Simulation summary

At the HSE06 on r2SCAN geometries level, an In atom (bonded to 6 O; 2.89 Å from the defect) at interstitial H (charge +1; as a hydroxyl; nearest metals In at 2.6 Å, In at 2.8 Å, In at 2.9 Å, In at 2.9 Å and In at 3.1 Å) in amorphous In-Zn-O with In:Zn = 5:1 (remark: such values missed their lab check, which had only other elements; a learned potential made the glass) shows a ¹¹⁵In NMR quadrupolar coupling parameter C_Q of 214 MHz.

At the HSE06 on r2SCAN geometries level, an In atom (bonded to 5 O and 1 H; to 5 O without the defect; 1.99 Å from the defect) at interstitial H (charge -1; as H on metal; nearest metals Ga at 1.9 Å, Ga at 2.0 Å, In at 2.0 Å, Zn at 2.6 Å and In at 3.3 Å) in amorphous In-Ga-Zn-O (In:Ga:Zn = 2:3:1) (remark: such values missed their lab check, which had only other elements; a learned potential made the glass; usually not the lowest form at this charge) shows a ¹¹⁵In NMR quadrupolar coupling parameter C_Q of -126 MHz.